Calculated properties

Q: What does r2SCAN+U give for Mg₇Cu₂O₉ (I4/mmm) (remark: the magnetic order is undecided)?
A: The largest atomic magnetic moment is 0.70 Bohr magnetons, the saturation magnetic polarisation J_s is 0.00 T and the energy by which FM order is favored over the best competing order is -21 meV per magnetic atom.

Q: What does r²SCAN give for Zn₅RuNi₁₄N₄ (P4/m)?
A: The largest atomic magnetic moment is 1.33 Bohr magnetons, the saturation magnetic polarisation J_s is 0.00 T, the magnitude of the spin polarization at the Fermi level is 0.00 % and the energy by which FM order is favored over the best competing order is -8 meV per magnetic atom.